* TiIrGe (P-6m2), -1.5% uniaxial strain along [0001]: rVV10 density of states within about 0.2 eV of the Fermi level 0.638 states/eV per atom, mean Fermi velocity 4.439 10⁵ m/s
* orthorhombic BaSrPt2Ge6 (Amm2, no. 38): PBEsol+U+SOC density of states within about 0.2 eV of the Fermi level 0.311 states/eV per atom
* orthorhombic zirconium monogermanide (Cmcm, no. 63), +3% equibiaxial strain in (001): r2SCAN meta-GGA density of states within about 0.2 eV of the Fermi level 0.344 states/eV per atom, mean Fermi velocity 4.338 10⁵ m/s, energy relative to the unstrained cell 23.22 meV/atom, mean in-plane stress, positive in tension 6.314 GPa
* cubic La3AlO (Pm-3m, no. 221), cell parameters taken from La3SnO: mTASK (remark: doubtful) density of states within about 0.2 eV of the Fermi level 0.534 states/eV per atom
* WRu2Cu (Pmmm): HSE06 hybrid DFT density of states within about 0.2 eV of the Fermi level 0.314 states/eV per atom, mean Fermi velocity 5.609 10⁵ m/s, shear modulus (Hill average) 126.4 GPa, Young's modulus (Hill average) 330.0 GPa, Poisson's ratio (Hill average) 0.305, longitudinal speed of sound in a polycrystal 5.738 km/s
* tetragonal Pd2AgZn (P4/mmm, no. 123), cell parameters taken from Au2AgZn: BLYP density of states within about 0.2 eV of the Fermi level 0.253 states/eV per atom
* tetragonal GeTi2SiSb2 (P-4m2, no. 115): HSE06 hybrid DFT density of states within about 0.2 eV of the Fermi level 0.363 states/eV per atom
* L10 TiGa: MS-PBEl density of states within about 0.2 eV of the Fermi level 0.630 states/eV per atom, mean Fermi velocity 4.633 10⁵ m/s
* tetragonal tantalum digermanide (I4/mmm, no. 139): DFT-LDA density of states within about 0.2 eV of the Fermi level 0.271 states/eV per atom, mean Fermi velocity 7.892 10⁵ m/s
* orthorhombic FeNi4 (Immm, no. 71), +1.5% equibiaxial strain in (100): DFT (PBEsol) density of states within about 0.2 eV of the Fermi level 1.189 states/eV per atom, spin polarisation near the Fermi level -72.07 %, largest spin moment on one atom 2.702 μB, energy relative to the unstrained cell 6.497 meV/atom, mean in-plane stress, positive in tension 6.412 GPa
* W2N (Pnnm): OFR2 density of states within about 0.2 eV of the Fermi level 0.558 states/eV per atom
* TiPt2Se4Te2 (P-3m1): r2SCAN+rVV10 density of states within about 0.2 eV of the Fermi level 0.294 states/eV per atom, spin polarisation near the Fermi level 65.12 %, largest spin moment on one atom 0.301 μB
* tetragonal MnNiCu2 (I4/mmm, no. 139): HSE06 hybrid DFT density of states within about 0.2 eV of the Fermi level 0.203 states/eV per atom, spin polarisation near the Fermi level 4.73 %, largest spin moment on one atom 4.174 μB
* Hf2SiC (P63/mmc), on the lattice of Hf2SiN: DFT (PBEsol) density of states within about 0.2 eV of the Fermi level 0.283 states/eV per atom
* tetragonal Ta4CoP (I422, no. 97): optB88-vdW density of states within about 0.2 eV of the Fermi level 0.590 states/eV per atom
* CSi2 (C2/m): HSE06 hybrid DFT density of states within about 0.2 eV of the Fermi level 0.110 states/eV per atom
* orthorhombic GeNb3C3Sn (Pmm2, no. 25), ε_biax = +1.5% in the (001) plane, all other strains zero: DFT-LDA density of states within about 0.2 eV of the Fermi level 0.509 states/eV per atom
* ScTi2N (Cmmm): r2SCAN+SOC density of states within about 0.2 eV of the Fermi level 0.830 states/eV per atom, mean Fermi velocity 2.665 10⁵ m/s
* MoN (R3m): r2SCAN+SOC density of states within about 0.2 eV of the Fermi level 0.373 states/eV per atom, mean Fermi velocity 6.582 10⁵ m/s
* Y3PdAg2 (P4/mmm): rev-vdW-DF2 density of states within about 0.2 eV of the Fermi level 0.730 states/eV per atom
* orthorhombic TaPdIn (Cmcm, no. 63): HSE06 hybrid DFT density of states within about 0.2 eV of the Fermi level 0.286 states/eV per atom
* CsCl-type ruthenium monoaluminide: AM05 density of states within about 0.2 eV of the Fermi level 0.772 states/eV per atom, mean Fermi velocity 5.706 10⁵ m/s
* hexagonal ZrPtGe (P-62m, no. 189): DFT-LDA density of states within about 0.2 eV of the Fermi level 0.424 states/eV per atom
* ZrTiAg (P4/nmm): WC density of states within about 0.2 eV of the Fermi level 0.686 states/eV per atom
* Zr3HfN4 (Pmm2): r2SCAN meta-GGA density of states within about 0.2 eV of the Fermi level 0.259 states/eV per atom
* TiNiSi4 (R-3m): LDA (VWN) density of states within about 0.2 eV of the Fermi level 0.359 states/eV per atom
* tetragonal CaPdAlSi2 (I-4m2, no. 119): HSE06 hybrid DFT density of states within about 0.2 eV of the Fermi level 0.176 states/eV per atom
* orthorhombic K2AuBr2Cl2 (Cmmm, no. 65), -1% equibiaxial strain in (001): HSE06 hybrid DFT density of states within about 0.2 eV of the Fermi level 0.410 states/eV per atom, energy relative to the unstrained cell 0.498 meV/atom, mean in-plane stress, positive in tension -0.310 GPa
* orthorhombic Ti2GaGe3 (Amm2, no. 38), +1.6% equibiaxial strain in (001): HSEsol (remark: doubtful: the k-mesh, or the interpolation on it, may be too coarse) density of states within about 0.2 eV of the Fermi level 0.243 states/eV per atom
* tetragonal Pd3Au (I4/mmm, no. 139): optB88-vdW (remark: doubtful) density of states within about 0.2 eV of the Fermi level 1.669 states/eV per atom, mean Fermi velocity 2.281 10⁵ m/s
* tetragonal ScHfZnCd (P4mm, no. 99): r2SCAN meta-GGA density of states within about 0.2 eV of the Fermi level 0.714 states/eV per atom, mean Fermi velocity 2.845 10⁵ m/s, Drude plasma energy (mean over directions) 3.192 eV, Drude plasma energy (in the basal plane) 3.227 eV, Drude plasma energy (along c) 3.120 eV, resistivity times mean free path, ρλ (mean over directions) 17.82 10⁻¹⁶ Ω m²
* trigonal SnPtS2Se2 (P-3m1, no. 164), -1% equibiaxial strain in (0001): rVV10 density of states within about 0.2 eV of the Fermi level 0.143 states/eV per atom, energy relative to the unstrained cell 1.814 meV/atom, mean in-plane stress, positive in tension -1.247 GPa